First-principles data

Mg3AgIn (space group Pm-3m) by TM → density of states within about 0.4 eV of the Fermi energy 0.335 states/eV per atom
orthorhombic MgPd$_2$Au$_5$ (space group Pbam), $\mathrm{Mg_{Pd}}^{×}$ defect, supercell of 32 atoms by r2SCAN → density of states within about 0.4 eV of the Fermi energy 0.264 states/eV per atom
monoclinic NiNb$_2$S$_4$Te$_2$ (space group C2/m) by rVV10 → density of states within about 0.4 eV of the Fermi energy 0.291 states/eV per atom
cubic Au$_7$Zn (space group Fm$\bar{3}$m), $\mathrm{Al_{Zn}}$ defect, 1 out of 4 by PBEsol → density of states within about 0.4 eV of the Fermi energy 0.311 states/eV per atom
Au3AgZn4 (space group R-3m) by HSE06 → density of states within about 0.4 eV of the Fermi energy 0.212 states/eV per atom
Ta2NbWCo8 (space group P3m1) by r2SCAN+rVV10 → density of states within about 0.4 eV of the Fermi energy 1.137 states/eV per atom, DOS spin polarization near E$_F$ -22.47 %, highest spin moment of any atom 1.803 Bohr magnetons
Ti9VSi6 (space group P312) by HSE12s → density of states within about 0.4 eV of the Fermi energy 0.406 states/eV per atom
cubic CaAu$_7$ (space group Fm$\bar{3}$m) by PBEsol+SOC → density of states within about 0.4 eV of the Fermi energy 0.349 states/eV per atom
trigonal NbWS$_2$Se$_2$ (space group P3m1), $\mathrm{W_{i}}^{×}$ defect, supercell of 48 atoms by rVV10 → density of states within about 0.4 eV of the Fermi energy 0.478 states/eV per atom
ZrAgZnSn (space group Pmmm), neutral Zr-on-Zn antisite, 32-atom cell by r2SCAN → density of states within about 0.4 eV of the Fermi energy 0.374 states/eV per atom
cubic Cr$_{15}$Ge (space group Pm$\bar{3}$m) by LDA → density of states within about 0.4 eV of the Fermi energy 0.758 states/eV per atom, highest spin moment of any atom 0.000 Bohr magnetons
orthorhombic W$_2$MoVS$_8$ (space group Imm2), $\mathrm{P_{S}}$ defect (site 3 of 4), 1 out of 16 by rVV10 → density of states within about 0.4 eV of the Fermi energy 0.448 states/eV per atom